Q: What does PET-OMat-S (machine-learned potential) give for rhombohedral Sc5InGaN7 in R3m?
A: The elastic constant C44 is 107.0 GPa, the polycrystalline Poisson's ratio ν (Hill average) is 0.241, the polycrystalline longitudinal elastic wave velocity vl is 8.164 km s⁻¹, the transverse sound velocity vt of the polycrystalline aggregate is 4.768 km s⁻¹ and the ΘD (elastic) is 697.7 K.

Task: estimate the HISS result for cubic TaRu3 in Pm-3m (using the VRu3 cell parameters).
Answer: elastic constant C44 281.7 GPa, polycrystalline Poisson's ratio ν (Hill average) 0.336, polycrystalline longitudinal elastic wave velocity vl 6.735 km s⁻¹, transverse sound velocity vt of the polycrystalline aggregate 3.344 km s⁻¹ and ΘD (elastic) 474.9 K

Task: estimate the PET-OMat-S (machine-learned potential) result for Ta8Sb in I4/mmm (remark: doubtful: the cell is unstable against strain in DFT).
Answer: elastic constant C44 75.29 GPa, polycrystalline Poisson's ratio ν (Hill average) 0.359, polycrystalline longitudinal elastic wave velocity vl 3.954 km s⁻¹, transverse sound velocity vt of the polycrystalline aggregate 1.853 km s⁻¹ and ΘD (elastic) 234.2 K

Q: What does SevenNet-0 (machine-learned potential) give for PtGe4 in P3121?
A: The elastic constant C44 is 19.68 GPa, the polycrystalline Poisson's ratio ν (Hill average) is 0.418, the polycrystalline longitudinal elastic wave velocity vl is 3.462 km s⁻¹, the transverse sound velocity vt of the polycrystalline aggregate is 1.301 km s⁻¹ and the ΘD (elastic) is 165.9 K.

Q: What does PBEsol+D3 give for rhombohedral ZnBi2Te in R3m (using the ZnSb2Te cell parameters)?
A: The elastic constant C44 is 7.56 GPa and the polycrystalline Poisson's ratio ν (Hill average) is 0.414.

Task: estimate the PET-OMat-S (machine-learned potential) result for rhombohedral In3GaAsSb3 in R3m.
Answer: elastic constant C44 17.18 GPa, polycrystalline Poisson's ratio ν (Hill average) 0.287, empirically predicted hardness HV 2.945 GPa, polycrystalline longitudinal elastic wave velocity vl 3.494 km s⁻¹, transverse sound velocity vt of the polycrystalline aggregate 1.911 km s⁻¹ and ΘD (elastic) 197.4 K

Task: estimate the Stillinger-Weber (force field) result for Cd3S2Se in R3m.
Answer: elastic constant C44 35.12 GPa, polycrystalline Poisson's ratio ν (Hill average) 0.235, polycrystalline longitudinal elastic wave velocity vl 4.591 km s⁻¹, transverse sound velocity vt of the polycrystalline aggregate 2.703 km s⁻¹ and ΘD (elastic) 302.0 K

Q: What does r2SCAN give for cubic NiAlGe in F-43m?
A: The elastic constant C44 is 71.33 GPa, the polycrystalline Poisson's ratio ν (Hill average) is 0.303, the polycrystalline longitudinal elastic wave velocity vl is 6.003 km s⁻¹, the transverse sound velocity vt of the polycrystalline aggregate is 3.189 km s⁻¹ and the ΘD (elastic) is 434.8 K.

Q: What does rVV10 give for rhombohedral WSn2S6 in R-3?
A: The elastic constant C44 is 12.21 GPa and the polycrystalline Poisson's ratio ν (Hill average) is 0.252.

Task: estimate the PET-OMAD-S (machine-learned potential) result for tetragonal CaCu6Ge2 in P4/mmm.
Answer: elastic constant C44 54.01 GPa, polycrystalline Poisson's ratio ν (Hill average) 0.334, polycrystalline longitudinal elastic wave velocity vl 4.520 km s⁻¹, transverse sound velocity vt of the polycrystalline aggregate 2.258 km s⁻¹ and ΘD (elastic) 309.5 K

Task: estimate the PET-OMAD-S+D3(BJ) (machine-learned potential) result for SbSeBr in P63mc.
Answer: elastic constant C44 15.98 GPa and polycrystalline Poisson's ratio ν (Hill average) 0.284

Task: estimate the MACE-MPA-0 (machine-learned potential) result for hexagonal Rh3GaGe2 in P6/mmm.
Answer: elastic constant C44 55.07 GPa, polycrystalline Poisson's ratio ν (Hill average) 0.307, polycrystalline longitudinal elastic wave velocity vl 5.328 km s⁻¹, transverse sound velocity vt of the polycrystalline aggregate 2.814 km s⁻¹ and ΘD (elastic) 365.4 K

Q: What does HSE06 give for cubic YRu in Pm-3m?
A: The elastic constant C44 is 42.71 GPa, the polycrystalline Poisson's ratio ν (Hill average) is 0.300, the polycrystalline longitudinal elastic wave velocity vl is 4.892 km s⁻¹, the transverse sound velocity vt of the polycrystalline aggregate is 2.614 km s⁻¹ and the ΘD (elastic) is 323.7 K.

Task: estimate the PET-OMat-S (machine-learned potential) result for Ti2Ni4AlGa in P4/mmm.
Answer: elastic constant C44 70.55 GPa, polycrystalline Poisson's ratio ν (Hill average) 0.371, polycrystalline longitudinal elastic wave velocity vl 5.633 km s⁻¹, transverse sound velocity vt of the polycrystalline aggregate 2.552 km s⁻¹ and ΘD (elastic) 365.2 K

Q: What does PET-OMat-S (machine-learned potential) give for hexagonal PtZn2Ga in P63/mmc?
A: The elastic constant C44 is 28.40 GPa, the polycrystalline Poisson's ratio ν (Hill average) is 0.349, the polycrystalline longitudinal elastic wave velocity vl is 4.018 km s⁻¹, the transverse sound velocity vt of the polycrystalline aggregate is 1.933 km s⁻¹ and the ΘD (elastic) is 255.6 K.

Q: What does PET-MAD-S 1.6 (machine-learned potential) give for tetragonal Ti2Nb2IrCu in P4/mmm (remark: doubtful: the cell is unstable against strain in DFT)?
A: The elastic constant C44 is 90.10 GPa and the polycrystalline Poisson's ratio ν (Hill average) is 0.356.

Q: What does SevenNet-l3i5 (machine-learned potential) give for hexagonal NbIrCo in P63/mmc?
A: The elastic constant C44 is 11.80 GPa, the polycrystalline Poisson's ratio ν (Hill average) is 0.431, the polycrystalline longitudinal elastic wave velocity vl is 4.819 km s⁻¹, the transverse sound velocity vt of the polycrystalline aggregate is 1.677 km s⁻¹ and the ΘD (elastic) is 233.7 K.

Task: estimate the r2SCAN result for SnSi5N8 in F-43m.
Answer: elastic constant C44 275.9 GPa, polycrystalline Poisson's ratio ν (Hill average) 0.222, empirically predicted hardness HV 29.52 GPa, polycrystalline longitudinal elastic wave velocity vl 10.61 km s⁻¹, transverse sound velocity vt of the polycrystalline aggregate 6.338 km s⁻¹ and ΘD (elastic) 1002 K

Task: estimate the HSE06 result for tetragonal BeMnO2 in I-42d (remark: not the ground state).
Answer: elastic constant C44 107.9 GPa, largest atomic spin magnetic moment 4.520 μB, polycrystalline Poisson's ratio ν (Hill average) 0.321, polycrystalline longitudinal elastic wave velocity vl 7.801 km s⁻¹, transverse sound velocity vt of the polycrystalline aggregate 4.010 km s⁻¹ and ΘD (elastic) 628.9 K

Q: What does PET-MAD-S 1.6 (machine-learned potential) give for tetragonal Hf2RhHg3 in P4mm?
A: The elastic constant C44 is 40.15 GPa, the polycrystalline Poisson's ratio ν (Hill average) is 0.373, the polycrystalline longitudinal elastic wave velocity vl is 3.100 km s⁻¹, the transverse sound velocity vt of the polycrystalline aggregate is 1.394 km s⁻¹ and the ΘD (elastic) is 172.7 K.

Measurements on InN (P63mc) find a Debye temperature of 660 K (calorimetric, fit over narrow temperature range, heat capacity Debye fit).
Task: estimate the r2SCAN result for rock-salt InN in Fm-3m.
Answer: elastic constant C44 134.4 GPa, polycrystalline Poisson's ratio ν (Hill average) 0.254, polycrystalline longitudinal elastic wave velocity vl 6.264 km s⁻¹, transverse sound velocity vt of the polycrystalline aggregate 3.597 km s⁻¹ and ΘD (elastic) 510.3 K

Task: estimate the MACE-MPA-0+D3(BJ) (machine-learned potential) result for Pb2Mg2S3Se in R3m.
Answer: elastic constant C44 45.07 GPa, polycrystalline Poisson's ratio ν (Hill average) 0.274, polycrystalline longitudinal elastic wave velocity vl 4.228 km s⁻¹, transverse sound velocity vt of the polycrystalline aggregate 2.358 km s⁻¹ and ΘD (elastic) 278.2 K

Task: estimate the SevenNet-0 (machine-learned potential) result for rhombohedral Sc4Ru in R-3m.
Answer: elastic constant C44 8.70 GPa, polycrystalline Poisson's ratio ν (Hill average) 0.409, polycrystalline longitudinal elastic wave velocity vl 4.446 km s⁻¹, transverse sound velocity vt of the polycrystalline aggregate 1.742 km s⁻¹ and ΘD (elastic) 212.7 K

Task: estimate the MACE-MPA-0 (machine-learned potential) result for rhombohedral Cu3TaS3Te in R3m.
Answer: elastic constant C44 25.42 GPa, polycrystalline Poisson's ratio ν (Hill average) 0.220, polycrystalline longitudinal elastic wave velocity vl 3.377 km s⁻¹, transverse sound velocity vt of the polycrystalline aggregate 2.023 km s⁻¹ and ΘD (elastic) 234.7 K

Task: estimate the MACE-MPA-0 (machine-learned potential) result for tetragonal MgHg2ZnTe4 in I-4.
Answer: elastic constant C44 21.38 GPa, polycrystalline Poisson's ratio ν (Hill average) 0.319, polycrystalline longitudinal elastic wave velocity vl 3.076 km s⁻¹, transverse sound velocity vt of the polycrystalline aggregate 1.585 km s⁻¹ and ΘD (elastic) 162.2 K

Task: estimate the PET-OMat-S (machine-learned potential) result for Ti5WRu4 in P4/mmm (on the lattice of V5WRu4).
Answer: elastic constant C44 103.7 GPa, polycrystalline Poisson's ratio ν (Hill average) 0.316, polycrystalline longitudinal elastic wave velocity vl 6.620 km s⁻¹, transverse sound velocity vt of the polycrystalline aggregate 3.433 km s⁻¹ and ΘD (elastic) 476.9 K

Q: What does SevenNet-0 (machine-learned potential) give for tetragonal CaCoAgSi2 in I-4m2 (using the CaCoCuSi2 cell parameters)?
A: The elastic constant C44 is 41.68 GPa, the polycrystalline Poisson's ratio ν (Hill average) is 0.393, the polycrystalline longitudinal elastic wave velocity vl is 6.376 km s⁻¹, the transverse sound velocity vt of the polycrystalline aggregate is 2.681 km s⁻¹ and the ΘD (elastic) is 360.9 K.

Q: What does Stillinger-Weber (force field) give for rhombohedral Cd5Zn2Se3Te4 in R3m?
A: The elastic constant C44 is 21.98 GPa, the polycrystalline Poisson's ratio ν (Hill average) is 0.292, the polycrystalline longitudinal elastic wave velocity vl is 3.765 km s⁻¹, the transverse sound velocity vt of the polycrystalline aggregate is 2.040 km s⁻¹ and the ΘD (elastic) is 219.1 K.

Q: What does MACE-MPA-0 (machine-learned potential) give for tetragonal SmNiSi in I41md?
A: The elastic constant C44 is 33.33 GPa, the polycrystalline Poisson's ratio ν (Hill average) is 0.339, the polycrystalline longitudinal elastic wave velocity vl is 4.509 km s⁻¹, the transverse sound velocity vt of the polycrystalline aggregate is 2.224 km s⁻¹ and the ΘD (elastic) is 277.9 K.

Q: What does PET-OMat-S (machine-learned potential) give for rhombohedral GaB4As3P2 in R3m?
A: The elastic constant C44 is 64.40 GPa, the polycrystalline Poisson's ratio ν (Hill average) is 0.240, the empirically predicted hardness HV is 10.85 GPa, the polycrystalline longitudinal elastic wave velocity vl is 6.799 km s⁻¹, the transverse sound velocity vt of the polycrystalline aggregate is 3.974 km s⁻¹ and the ΘD (elastic) is 537.0 K.

Q: What does rigid-ion Morse (force field) give for rhombohedral Ni2CrAl3O8 in R-3m?
A: The elastic constant C44 is 71.21 GPa, the polycrystalline Poisson's ratio ν (Hill average) is 0.331, the polycrystalline longitudinal elastic wave velocity vl is 8.339 km s⁻¹, the transverse sound velocity vt of the polycrystalline aggregate is 4.192 km s⁻¹ and the ΘD (elastic) is 657.5 K.

Q: What does PET-OMAD-S (machine-learned potential) give for tetragonal Pb4CdTe5 in I4/mmm?
A: The elastic constant C44 is 9.35 GPa, the polycrystalline Poisson's ratio ν (Hill average) is 0.291, the polycrystalline longitudinal elastic wave velocity vl is 2.906 km s⁻¹, the transverse sound velocity vt of the polycrystalline aggregate is 1.578 km s⁻¹ and the ΘD (elastic) is 164.8 K.